DFT results

Calculations on LaVSn (P4/nmm) with r2SCAN meta-GGA yield a calculated fundamental gap including spin–orbit effects of 0.00 eV.

With r2SCAN meta-GGA, we obtain for MgAgGa2 (P4/mmm) an interband contribution to ε_2 at 3 eV of 11 and an interband contribution to ε_2 at 5 eV of 2.6.

Calculations on Ta4CoC2 (Cmcm) with r2SCAN meta-GGA yield a Ta 5d PDOS per atom integrated over occupied states of 3.9, an occupied Ta 5d band centre relative to E_F of -3.40 eV, a Co 3d PDOS per atom integrated over occupied states of 7.8, an occupied Co 3d band centre relative to E_F of -2.50 eV, a C 2p PDOS per atom integrated over occupied states of 3.3 and an occupied C 2p band centre relative to E_F of -4.81 eV.

Calculations on Pb2NiNpO8 (Cmmm) with r²SCAN+U yield a minimum neptunium–oxygen bond distance d_min of 2.02 Å, a minimum nickel–oxygen bond distance d_min of 2.08 Å and a minimum lead–oxygen bond distance d_min of 2.13 Å.